PtCo5MoTa (space group C2) was studied in PBEsol, where its density equals 13.21 g/cm3, its average nearest-neighbour interatomic distance equals 2.485 Å, its length of lattice vector a equals 9.801 Å, its unit-cell parameter b equals 8.869 Å, its c equals 6.685 Å and its conventional unit cell angle β equals 95.88 °.
PtVSe4 (space group C2/m) (in the unit cell of MnPtSe4) was studied in r²SCAN+rVV10, where its net spin moment equals 0.22 μB per atom.
Within r2SCAN, Si5Ge6C (space group Pm) is found to have a distance from carbon to the closest atom in its first coordination shell of 1.962 Å and a largest C–ligand distance in the first coordination shell of 2.233 Å.
Bi2SnTi6 (space group P-62m) was studied in r2SCAN, where its compression modulus equals 109 GPa.